Calculated properties

We ran r2SCAN meta-GGA on Al2 H3 O7 P1 in C2/m and found that its ε_∞ is 2.47, its ε_ion is 3.11, its index of refraction is 1.57, its birefringence is 0.023, its sub-bandgap reflectance is 0.049 and its α_e is 9.72 Å³ per formula unit. In experiments on it, the refractive index is 1.576 (augelite, at 589 nm, single listed value) and the size of the birefringence is 0.017 (augelite).

When S1 Se3 Si2 in Cm is calculated with r²SCAN and r²SCAN+rVV10, the ε_∞ is 4.55, the ε_ion is 1.21, the index of refraction is 2.13, the birefringence is 0.438, the sub-bandgap reflectance is 0.131 and the α_e is 21.1 Å³ per formula unit.

We ran HSE06 hybrid DFT on BaNb2O6 (barium metaniobate) in P-31m and found that its ε_∞ is 3.81, its index of refraction is 1.95, its birefringence is 0.286, its sub-bandgap reflectance is 0.104 and its α_e is 16.2 Å³ per formula unit.

We ran HSE06 hybrid DFT on BiScS3 in P21/m and found that its ε_∞ is 7.54, its index of refraction is 2.75, its birefringence is 0.487, its sub-bandgap reflectance is 0.217 and its α_e is 20.5 Å³ per formula unit.

When CaZnSiO4·H2O in Cc is calculated with HSE06 hybrid DFT, the ε_∞ is 2.75, the index of refraction is 1.66, the birefringence is 0.004, the sub-bandgap reflectance is 0.061 and the α_e is 9.38 Å³ per formula unit. Experimentally, it has a refractive index of 1.667 (clinohedrite, at 589 nm, single value for biaxial crystal) and a size of the birefringence of 0.007 (clinohedrite, single crystal, at 589 nm).

When Ca1 O3 in Aea2 is calculated with HSE06 hybrid DFT, the ε_∞ is 2.81, the index of refraction is 1.67, the birefringence is 0.068, the sub-bandgap reflectance is 0.064 and the α_e is 4.32 Å³ per formula unit.

When Ca3 Na1 O6 Ru1 in R-3c is calculated with HSE06 hybrid DFT, the ε_∞ is 4.33, the index of refraction is 2.08, the birefringence is 0.072, the sub-bandgap reflectance is 0.123 and the α_e is 17.1 Å³ per formula unit.

We ran HSE06 hybrid DFT on trigonal yttrium oxyfluoride and found that its ε_∞ is 3.09, its index of refraction is 1.76, its birefringence is 0.057, its sub-bandgap reflectance is 0.076 and its α_e is 3.86 Å³ per formula unit. In experiments on YOF (orthorhombic), the refractive index is 1.76 (at 589 nm).

We ran r²SCAN and r²SCAN+rVV10 on Cs1 La1 Te3 Zn1 in Cmcm and found that its ε_∞ is 5.84, its ε_ion is 5.22, its index of refraction is 2.42, its birefringence is 0.381, its sub-bandgap reflectance is 0.172 and its α_e is 33.8 Å³ per formula unit.

When Ba1 O1 Sb2 Sr3 in I4mm is calculated with HSE06 hybrid DFT, the ε_∞ is 7.15, the index of refraction is 2.67, the birefringence is 0.096, the sub-bandgap reflectance is 0.208 and the α_e is 35.5 Å³ per formula unit.

When InS (indium monosulfide) in Pnnm is calculated with HSE06 hybrid DFT, the ε_∞ is 7.48, the index of refraction is 2.73, the birefringence is 0.423, the sub-bandgap reflectance is 0.216 and the α_e is 8.11 Å³ per formula unit.

When Cl3 N1 Pr2 in Ibam is calculated with r2SCAN meta-GGA (remark: has imaginary modes), the ε_∞ is 4.15, the index of refraction is 2.04, the birefringence is 0.113, the sub-bandgap reflectance is 0.117, the α_e is 17.8 Å³ per formula unit and the highest infrared-active longitudinal optical mode frequency is 566 cm-1.

When orthorhombic Sb2Se3 in Pnma is calculated with r²SCAN and r²SCAN+rVV10, the ε_∞ is 10.1, the ε_ion is 6.25, the index of refraction is 3.18, the birefringence is 0.502, the sub-bandgap reflectance is 0.272 and the α_e is 26.8 Å³ per formula unit. As measured, Sb2Se3 (Pnma) has an electronic permittivity of 13.7 (Sb2S3 type, single crystal, in the basal plane, 300 K, infrared reflectivity) and a refractive index of 5.132 (at 633 nm, crystalline state, ellipsometry).

When Bi1 Sb3 Te6 in R3m is calculated with r²SCAN and r²SCAN+rVV10, the ε_∞ is 33.3, the ε_ion is 97.5, the index of refraction is 5.77, the birefringence is 1.425, the sub-bandgap reflectance is 0.496 and the α_e is 73.0 Å³ per formula unit.

We ran r2SCAN meta-GGA on Ga5 O14 Y3 Zr1 in P321 (remark: has imaginary modes) and found that its ε_∞ is 3.80, its index of refraction is 1.95, its birefringence is 0.060, its sub-bandgap reflectance is 0.104, its α_e is 32.7 Å³ per formula unit and its highest infrared-active longitudinal optical mode frequency is 751 cm-1.

We ran r²SCAN and r²SCAN+rVV10 on Al3AsTe3 in Cm and found that its ε_∞ is 7.77, its ε_ion is 2.25, its index of refraction is 2.79, its birefringence is 0.053, its sub-bandgap reflectance is 0.223 and its α_e is 33.2 Å³ per formula unit.

We ran r²SCAN and r²SCAN+rVV10 on BiO(NO3) in Aem2 and found that its ε_∞ is 4.05, its ε_ion is 14.3, its index of refraction is 2.01, its birefringence is 0.181, its sub-bandgap reflectance is 0.113 and its α_e is 9.42 Å³ per formula unit.

We ran HSE06 hybrid DFT on Mg4 Se1 Te3 in P-4m2 and found that its ε_∞ is 4.79, its index of refraction is 2.19, its birefringence is 0.005, its sub-bandgap reflectance is 0.139 and its α_e is 33.5 Å³ per formula unit.

We ran HSE06 hybrid DFT on Ca3 O7 Sn2 in Cmcm and found that its ε_∞ is 3.56, its index of refraction is 1.89, its birefringence is 0.027, its sub-bandgap reflectance is 0.094 and its α_e is 17.3 Å³ per formula unit.

When Li1 Mo1 O6 P1 in P21/c is calculated with r2SCAN meta-GGA, the ε_∞ is 3.18, the ε_ion is 6.26, the index of refraction is 1.78, the birefringence is 0.176, the sub-bandgap reflectance is 0.079 and the α_e is 11.3 Å³ per formula unit.

When ZnCrP2O7 in P-1 is calculated with r²SCAN+U and HSE06, the ε_∞ is 2.97, the ε_ion is 6.07, the index of refraction is 1.72, the birefringence is 0.030, the sub-bandgap reflectance is 0.070 and the α_e is 11.6 Å³ per formula unit.

When Ir1 O6 Sr3 Zn1 in C2/c is calculated with PBEsol+U, the ε_∞ is 6.59, the ε_ion is 10.4, the index of refraction is 2.57, the birefringence is 0.612, the sub-bandgap reflectance is 0.193 and the α_e is 22.9 Å³ per formula unit.

When Co4 O9 Ta2 in P-3c1 is calculated with r²SCAN+U and HSE06, the ε_∞ is 4.49, the ε_ion is 11.2, the index of refraction is 2.12, the birefringence is 0.075, the sub-bandgap reflectance is 0.129 and the α_e is 21.1 Å³ per formula unit.

When Ca1 O5 Si1 Zr1 in C2/c is calculated with r2SCAN meta-GGA (remark: has imaginary modes), the ε_∞ is 3.44, the index of refraction is 1.86, the birefringence is 0.086, the sub-bandgap reflectance is 0.090, the α_e is 11.0 Å³ per formula unit and the highest infrared-active longitudinal optical mode frequency is 1002 cm-1.